First-principles data

atomic N on Cl-precovered Rh(111) (7.0 Cl/nm²), A = 1.01 nm²
functional: rev-vdW-DF2
shortest bond from adsorbate N to surface Rh: 1.86 Å